formula; space group; system; method; remark; A_iso(⁴³Ca) [MHz]; anisotropic ⁴³Ca hyperfine constant b (A∥ = a + 2b) [MHz]
cubic Y2O3; -; Al incorporated on the Y sublattice adjacent to Ca incorporated on the Y sublattice, charge 0, spin 1/2, on the Y site with 6 O at a mean 2.28 Å and the Y site with 6 O at a mean 2.28 Å, about C1 symmetry, nucleus: Ca with 6 O at 2.33 to 2.55 Å, part of the defect, 2.37 Å from the atom with the most spin; HSE; "a lower, rearranged state exists; the isotropic part lacks core polarization"; 2.59; -0.16
monoclinic HfO2; P21/c; Ca incorporated on the Hf sublattice adjacent to S incorporated on the O sublattice, charge -1, spin 1/2, on the O site with 3 Hf at a mean 2.08 Å, about C1 symmetry, nucleus: Ca with 6 O at 2.19 to 2.40 Å and 1 S at 2.90 Å, part of the defect, 2.9 Å from the atom with the most spin; r²SCAN on HSE06 geometries; "this charge is never the stable one; the isotropic part lacks core polarization"; -2.11; -0.98